First-principles data

formula	case	theory	mean Bader charge of In [e]	mean Bader charge of Hf [e]	mean Bader charge of Zr [e]	mean Bader charge of Ta [e]	mean Bader charge of O [e]
antipolar orthorhombic (Pbca) Hf0.5Zr0.5O2 co-doped with 6.25 cat.% In and 6.25 cat.% Ta	zero stress, one Hf14Zr14In2Ta2O64 special quasirandom structure (SQS)	r2SCAN+rVV10	2.04	2.73	2.69	3.04	-1.34